DFT results

Within r²SCAN, Al1 Mo4 [I4/m] is found to have a N(E_F) of 0.54 per eV per atom.
Within r²SCAN, Y4MgZn5 [P4/mmm] is found to have a N(E_F) of 0.73 per eV per atom.